Simulation summary

compound, space group, system, theory, small-strain longitudinal modulus [GPa]
AsIn, #216, "uniaxial strain εzz, z ⊥ (100), εxx = εyy = εxy = 0", r²SCAN, 82